Calculated properties

formula & space group & case & functional & substitution energy [eV] \\
\hline
BaC2 & C2/c & Y substituting for Ba, 1 in 8 & r2SCAN+D3(BJ)-ATM & -0.41 \\